DFT results

Calculations on randomly placed Al vacancies in OsAl (Pm-3m) (6.1 per 100 lattice sites, or 12% of the Al sites) with LDA on PBEsol geometries yield a density of states at the Fermi level of 0.69 states/(eV atom).
Calculations on a free-standing 1.91 nm thick (111) film of Au (Fm-3m) (8 atomic layers) with RPBE on rescaled r2SCAN geometries yield a density of states at the Fermi level of 0.300 states/(eV atom).
Calculations on an unsupported 0.71-nm-thick nanosheet with (111) faces, made of scandium trialuminide (Pm3̄m, no. 221) (thickness: 3 atomic layers, adsorbate: N (ordered, top side only), coverage: 3.5 atoms/nm²) with PBEsol on rescaled r2SCAN geometries yield a density of states at the Fermi level (per atom of the conductor) of 0.629 states/(eV atom).
With RPBE on rescaled r2SCAN geometries, we obtain for an unsupported 0.72-nm-thick nanosheet with (100) faces, made of nickel monoaluminide (Pm3̄m, no. 221) (ordered array of 6.1 nitrogen adatoms per nm² on the upper face of 5 atomic layers ending in aluminum on both sides) a density of states at the Fermi level (per atom of the conductor) of 0.706 states/(eV atom).
With PBEsol on rescaled r2SCAN geometries, we obtain for a free-standing wire, 0.79 nm across and running along [0001], of palladium silicide (P6̄2m, no. 189) (12-atom Pd₈Si₄ repeat unit) a density of states at the Fermi level of 0.435 states/(eV atom).
With PBEsol on rescaled r2SCAN geometries, we obtain for an unsupported 0.6-nm-thick nanosheet with (001) faces, made of platinum silicide (Pnma, no. 62) (slab of 8 atomic layers cleaved to leave Si 0.66 Å above the underlying Pt plane on each face) a density of states at the Fermi level of 0.460 states/(eV atom).
With DFT (PBEsol), we obtain for oxygen atoms inserted at random interstitial positions in tungsten (Im3̄m, no. 229) (3.0 for every 100 atomic sites of the perfect crystal) a density of states at the Fermi level of 0.47 states/(eV atom).
Calculations on Al₂Sc (amorphous) (generated by melt quenching) with DFT (PBEsol) (remark: a learned potential made the glass) yield a density of states at the Fermi level of 0.66 states/(eV atom) and an energy above the Fd-3m crystal of 0.209 eV/atom.
With r2SCAN meta-GGA, we obtain for a free-standing wire, 1.28 nm across and running along [001], of tungsten disilicide (I4/mmm, no. 139) (75-atom W₂₅Si₅₀ repeat unit) a density of states at the Fermi level of 0.365 states/(eV atom).
With PBEsol on rescaled r2SCAN geometries, we obtain for an unsupported 1.72-nm-thick nanosheet with (111) faces, made of zirconium nitride (Fm3̄m, no. 225) (13 atomic layers, symmetric Zr termination) (remark: functionals differ widely on its moments; another spin state competes) a density of states at the Fermi level of 0.566 states/(eV atom).
With DFT (PBEsol), we obtain for randomly placed interstitial N atoms in Ru (P63/mmc) (6.2 per 100 lattice sites) a density of states at the Fermi level of 0.80 states/(eV atom).
Calculations on randomly distributed substitutional P on Al sites in aluminum (Fm3̄m, no. 225) (12.0 for every 100 atomic sites of the perfect crystal) with r2SCAN on PBEsol geometries yield a density of states at the Fermi level of 0.37 states/(eV atom).